Simulation summary

hexagonal tantalum nitride (#187), WC-type phase, under pure shear stress on (11-20) along [0001] by RPBE (remark: past the first instability in r2SCAN) => true shear stress (at 17.5% shear strain) 30.0 GPa, true shear stress (at 21% shear strain) 31.9 GPa, true shear stress (at 23.2% shear strain) 32.3 GPa, true shear stress (at 24.5% shear strain) 32.1 GPa, true shear stress (at 26.2% shear strain) 31.4 GPa, true shear stress (at 28% shear strain) 29.8 GPa
SrF2 (Fm-3m), fluorite-type structure, in shear on (001) along [110], other stresses relaxed by DFT-r2SCAN (remark: past the first instability in r2SCAN) => true shear stress (at 24.5% shear strain) 6.19 GPa, true shear stress (at 28% shear strain) 6.34 GPa, true shear stress (at 31.5% shear strain) 6.13 GPa
cubic hafnium carbide (#225), sheared along [110] on (001), cell otherwise free to relax by RPBE => true shear stress (at 21% shear strain) 27.7 GPa, true shear stress (at 24.5% shear strain) 28.9 GPa, true shear stress (at 28% shear strain) 28.7 GPa, true shear stress (at 31.5% shear strain) 27.5 GPa
BAs (F-43m), under a constant hydrostatic pressure of 4 GPa, in shear on (111) along [11-2], other stresses relaxed, stress and strain counted from the hydrostatic state by DFT-PBEsol => true shear stress (at 1.4% shear strain) 1.63 GPa, true shear stress (at 3.5% shear strain) 3.97 GPa, true shear stress (at 7% shear strain) 7.53 GPa, true shear stress (at 10.5% shear strain) 10.5 GPa, true shear stress (at 14% shear strain) 12.7 GPa, true shear stress (at 17.5% shear strain) 14.4 GPa
GaAs (F-43m), ordered alloy with Ge on 1 of 8 Ga sites, neutral Ga7GeAs8 cell of symmetry F-43m, in shear on (111) along [11-2], other stresses relaxed by DFT-PBEsol => true shear stress (at 1.4% shear strain) 0.32 GPa, true shear stress (at 3.5% shear strain) 0.72 GPa, true shear stress (at 7% shear strain) 1.34 GPa, true shear stress (at 10.5% shear strain) 1.86 GPa, true shear stress (at 14% shear strain) 2.36 GPa, true shear stress (at 17.5% shear strain) 2.84 GPa
CoAl (Pm-3m), in shear on (112) along [-1-11], other stresses relaxed by RPBE => true shear stress (at 1.4% shear strain) 1.11 GPa, true shear stress (at 3.5% shear strain) 2.58 GPa, true shear stress (at 7% shear strain) 4.68 GPa, true shear stress (at 10.5% shear strain) 6.47 GPa, true shear stress (at 14% shear strain) 8.00 GPa, true shear stress (at 17.5% shear strain) 9.05 GPa
InP (F-43m), ordered alloy with Mg on 1 of 8 In sites, neutral In7MgP8 cell of symmetry F-43m, in shear on (111) along [11-2], other stresses relaxed by RPBE => true shear stress (at 38.5% shear strain) 3.71 GPa, true shear stress (at 40.2% shear strain) 3.64 GPa, true shear stress (at 42% shear strain) 3.51 GPa
hexagonal titanium disilicide (#180), C40 structure, (0001)[-12-10] shear, all other stress components relaxed by DFT-r2SCAN => true shear stress (at 1.4% shear strain) 1.42 GPa, true shear stress (at 3.5% shear strain) 3.51 GPa, true shear stress (at 7% shear strain) 6.80 GPa, true shear stress (at 10.5% shear strain) 9.54 GPa, true shear stress (at 14% shear strain) 11.6 GPa, true shear stress (at 17.5% shear strain) 13.1 GPa
cubic cobalt disilicide (#225), C1 fluorite lattice, fully relaxed shear along [1-10] on the (111) plane by DFT-r2SCAN (remark: past the first instability in r2SCAN) => true shear stress (at 14% shear strain) 7.46 GPa, true shear stress (at 17.5% shear strain) 9.03 GPa, true shear stress (at 21% shear strain) 11.3 GPa, true shear stress (at 24.5% shear strain) 13.7 GPa, true shear stress (at 28% shear strain) 16.2 GPa, true shear stress (at 31.5% shear strain) 19.0 GPa
cubic Mo3Al (#223), Cr3Si-type phase, under pure shear stress on (001) along [010] by RPBE => true shear stress (at 1.4% shear strain) 1.42 GPa, true shear stress (at 3.5% shear strain) 3.53 GPa, true shear stress (at 7% shear strain) 6.98 GPa, true shear stress (at 10.5% shear strain) 10.3 GPa, true shear stress (at 14% shear strain) 13.2 GPa, true shear stress (at 17.5% shear strain) 15.8 GPa
hexagonal chromium disilicide (#180), C40 structure, (11-21)[1-100] shear, all other stress components relaxed by DFT-PBEsol => true shear stress (at 1.4% shear strain) 2.48 GPa, true shear stress (at 3.5% shear strain) 6.15 GPa, true shear stress (at 7% shear strain) 11.9 GPa, true shear stress (at 10.5% shear strain) 16.8 GPa, true shear stress (at 14% shear strain) 20.6 GPa, true shear stress (at 17.5% shear strain) 23.2 GPa
cubic aluminum arsenide (#216), sheared along [110] on (001), cell otherwise free to relax by RPBE => true shear stress (at 21% shear strain) 9.16 GPa, true shear stress (at 24.5% shear strain) 10.1 GPa, true shear stress (at 28% shear strain) 10.7 GPa, true shear stress (at 31.5% shear strain) 10.9 GPa, true shear stress (at 35% shear strain) 10.7 GPa, true shear stress (at 38.5% shear strain) 2.98 GPa
tetragonal vanadium trialuminide (#139), D0₂₂-type, [010] shear on (001), only the resolved shear stress nonzero by RPBE (remark: past the first instability in r2SCAN) => true shear stress (at 24.5% shear strain) 15.7 GPa, true shear stress (at 26.4% shear strain) 15.9 GPa, true shear stress (at 28% shear strain) 15.8 GPa, true shear stress (at 28.9% shear strain) 15.5 GPa, true shear stress (at 29.8% shear strain) 15.1 GPa
hexagonal hafnium diboride (#191), AlB2-type phase, under pure shear stress on (0001) along [1-100] by DFT-PBEsol (remark: past the first instability in r2SCAN) => true shear stress (at 24.5% shear strain) 44.6 GPa, true shear stress (at 28% shear strain) 44.8 GPa, true shear stress (at 31.5% shear strain) 43.2 GPa
cubic indium arsenide (#216), (111)[11-2] shear superimposed on a constant hydrostatic tensile stress of 2 GPa, other stress components relaxed, stress and strain relative to the hydrostatic state by DFT-PBEsol => true shear stress (at 21% shear strain) 2.97 GPa, true shear stress (at 24.5% shear strain) 3.20 GPa, true shear stress (at 28% shear strain) 3.38 GPa, true shear stress (at 31.5% shear strain) 3.48 GPa, true shear stress (at 35% shear strain) 3.49 GPa, true shear stress (at 38.5% shear strain) 3.41 GPa
hexagonal hafnium (#194), sheared along [2-1-10] on (0001), cell otherwise free to relax by RPBE => true shear stress (at 19.2% shear strain) 5.78 GPa, true shear stress (at 21% shear strain) 5.46 GPa
tetragonal tin dioxide (#136), rutile-type structure, shear on (010) along [001], other stresses relaxed by RPBE => true shear stress (at 1.4% shear strain) 1.13 GPa, true shear stress (at 3.5% shear strain) 2.81 GPa, true shear stress (at 7% shear strain) 5.48 GPa, true shear stress (at 10.5% shear strain) 7.97 GPa, true shear stress (at 14% shear strain) 10.2 GPa, true shear stress (at 17.5% shear strain) 12.1 GPa
silicon (#227), ordered alloy formed by replacing 1 out of every 16 Si atoms with Te, neutral Si15Te supercell, space group R3m, (111)[11-2] shear, all other stress components relaxed by RPBE (remark: the cell distorts with no load, and only one orientation of that was followed; a metastable form, as the cell has a lower one with no load) => true shear stress (at 1.4% shear strain) 0.49 GPa, true shear stress (at 3.5% shear strain) 1.17 GPa, true shear stress (at 7% shear strain) 2.19 GPa, true shear stress (at 8.8% shear strain) 2.61 GPa, true shear stress (at 10.5% shear strain) 2.95 GPa, true shear stress (at 10.9% shear strain) 2.96 GPa
MoP (P-6m2), WC-type structure, in shear on (10-10) along [-12-10], other stresses relaxed by DFT-PBEsol => true shear stress (at 1.4% shear strain) 1.64 GPa, true shear stress (at 3.5% shear strain) 4.05 GPa, true shear stress (at 7% shear strain) 7.81 GPa, true shear stress (at 10.5% shear strain) 11.0 GPa, true shear stress (at 14% shear strain) 13.6 GPa, true shear stress (at 17.5% shear strain) 15.1 GPa
hexagonal tungsten carbide (#187), WC-type phase, under pure shear stress on (0001) along [2-1-10] by DFT-r2SCAN => true shear stress (at 1.4% shear strain) 4.44 GPa, true shear stress (at 3.5% shear strain) 11.0 GPa, true shear stress (at 7% shear strain) 21.4 GPa, true shear stress (at 10.5% shear strain) 30.7 GPa, true shear stress (at 14% shear strain) 38.0 GPa
NiAl (Pm-3m), in shear on (110) along [1-10], other stresses relaxed by DFT-r2SCAN => true shear stress (at 42% shear strain) 16.1 GPa, true shear stress (at 45.5% shear strain) 18.7 GPa
hexagonal CoSn (#191), CoSn-type phase, under pure shear stress on (0001) along [-12-10] by DFT-PBEsol => true shear stress (at 1.4% shear strain) 1.10 GPa, true shear stress (at 3.5% shear strain) 2.73 GPa, true shear stress (at 7% shear strain) 5.28 GPa, true shear stress (at 10.5% shear strain) 7.52 GPa, true shear stress (at 14% shear strain) 9.39 GPa, true shear stress (at 17.5% shear strain) 10.8 GPa
orthorhombic Rh2Si (#62), structure type Co2Si, b < a < c, shear plane (010), shear direction [100], all other σij = 0 by DFT-r2SCAN => true shear stress (at 15.8% shear strain) 13.2 GPa, true shear stress (at 17.5% shear strain) 12.6 GPa